Within DFT-r2SCAN, an O vacancy with added 2 F near the interface of amorphous Al2O3 on β-Ga2O3(-201) (1.1 Å into the amorphous Al2O3 from interface 1) (remark: one site in one model; shallow levels aren't counted) is found to have a stable charge across the gap of β-Ga2O3 of 0.00 e.